| formula | space group | system | functional | remark | result |
|---|---|---|---|---|---|
| m-ZrO2 | - | La substitutional on Zr, charge 0, spin 1/2, about C1 symmetry, nucleus: Zr with 7 O at 2.03 to 2.47 Å, 2.05 Å from the atom with the most spin | hybrid DFT (HSE06) | a lower, rearranged state exists | ⁹¹Zr quadrupole coupling constant C_Q 28.7 MHz; quadrupolar asymmetry parameter η_Q 0.63; spin-up minus spin-down electron count in the atom's Voronoi cell -0.016 electrons; PAW-sphere s spin population of the atom -0.003 electrons; integrated p spin density inside the atomic PAW sphere -0.001 electrons; d-projected spin magnetization within the atom's PAW sphere -0.012 electrons |
| HfZrO4 | Pc | Fe substitutional on Hf, polar orthorhombic phase, Hf and Zr in alternate (001) planes, charge +2, spin 2, about C1 symmetry, nucleus: Zr with 7 O at 2.01 to 2.35 Å, 3.28 Å from the atom with the most spin | hybrid DFT (HSE06) | not checked against measurements; a lower, rearranged state exists; the ground state is unsure | ⁹¹Zr quadrupole coupling constant C_Q 32.9 MHz; quadrupolar asymmetry parameter η_Q 0.53 |
| α-Al2O3 | R-3c | Zr on Al's site, charge -1, spin 1, about C3 symmetry, nucleus: Zr with 6 O at 2.12 to 2.23 Å, part of the defect and with the most spin | DD-PBE0 on HSE06 geometries | not checked against measurements | ⁹¹Zr quadrupole coupling constant C_Q -64.0 MHz |
| c-Si | - | Zr interstitial defect, charge +1, spin 3/2, about Td symmetry, nucleus: Zr with 10 Si at 2.52 to 2.81 Å, part of the defect and with the most spin | hybrid DFT (HSE06) | not checked against measurements | ⁹¹Zr quadrupole coupling constant C_Q 0.00 MHz |